Calculated properties

[DFT-r2SCAN] ZrSbP3O12 [R3c]: minimum P–O interatomic distance = 1.50 angstrom, minimum Sb–O interatomic distance = 1.95 angstrom, minimum Zr–O interatomic distance = 2.05 angstrom